| Formula | Space group | Theory | Theoretical bandgap [eV] |
|---|---|---|---|
| YAuTe2 | Imm2 | r2SCAN+rVV10 | 0.00 |